Calculated properties

a mean-field microkinetic model on RPBE//rev-vdW-DF2 (worse than guessing on published processes) predicts that thermal ALD of Rh on Rh(111) from Rh(MeCp)(chd), then chd (doses: 10 Pa for 2 s then 100 Pa for 10 s, with 5 s purges, chd: 1,3-cyclohexadiene) (remark: this model missed its lab check; the model has no sink for the precursor's carbon, so any that stays limits growth; no growth of Rh, with solid C favoured; that may be false, as this functional puts deposition too far uphill) has a net growth per cycle (GPC) of Rh at 300 °C of 0.00 atoms/nm² and a net growth per cycle (GPC) of Rh at 400 °C of 0.00 atoms/nm².